With PBEsol+DMFT, we obtain for Mn3Hg3S4Te2 in P3m1 a computed band-gap energy of 0.0 eV. Calculations on Lu2C2N4O in C2/c, no. 15 (-1% equibiaxial strain in (001)) with hybrid DFT (HSE06) yield a computed band-gap energy of 4.9 eV. With hybrid DFT (HSE06), we obtain for MnPb4S2Te3 in I4mm, no. 107 a computed band-gap energy of 0.8 eV. With hybrid DFT (HSE06), we obtain for NbVPd6 in P-6m2, no. 187 a computed band-gap energy of 0.0 eV. With hybrid DFT (HSE06), we obtain for Pt5CuP in P4/mmm (+0.75% biaxial strain in the (001) plane) a computed band-gap energy of 0.0 eV. With DFT (r2SCAN), we obtain for Ni2MnFe in P4/mmm, no. 123 a computed band-gap energy of 0.0 eV. With DFT-PBEsol, we obtain for Ti2TaRu in Ama2, no. 40 a computed band-gap energy of 0.0 eV. With HISS, we obtain for CAsF5N2OSe2 in P21/c, no. 14 (cell parameters taken from CAsF5N2OS2) a computed band-gap energy of 3.5 eV. With vdW-DF-cx, we obtain for WNi4Al in F-43m, no. 216 (cell parameters taken from WMn4Al) a computed band-gap energy of 0.0 eV. With DFT (LDA), we obtain for orthorhombic beryllium silicon nitride (-0.8% uniaxial deformation along [010]) a computed band-gap energy of 4.9 eV. With DFT-PBEsol, we obtain for Na2ZnBr4 in Cmmm, no. 65 (+2% equibiaxial strain in (001), other strain components zero) a computed band-gap energy of 3.2 eV. Calculations on Bi2Sb2Se3Te3 in R3m, no. 160 (R3m-type order, 20% pairs of dissimilar atoms) with rev-vdW-DF2 (remark: doubtful: the gap is so narrow that the bands may be crossed or inverted) yield a computed band-gap energy of 0.0 eV.